Computed values

## ReSTe in P-6m2
DFT (LDA) results
remark: doubtful: it includes the strain energy of another functional's geometry
formation enthalpy: -0.11 eV atom⁻¹

## hexagonal Mo2VReS8 in P-6m2, #187
PBE+D3(BJ) results
formation enthalpy: -0.86 eV atom⁻¹